First-principles data

1. BaGeRhSn (space group P4/nmm): r2SCAN calculated band gap in the presence of spin-orbit coupling 0.00 eV